Computed values

Calculations on Mg2Sc2AlGaO8 [Pm] with PBE (remark: doubtful: it includes the strain energy of another functional's geometry) yield an energy of mixing ΔE_mix (reference states: MgScGaO₄ and MgScAlO₄, both in space group R3m) of -1.149 meV per atom.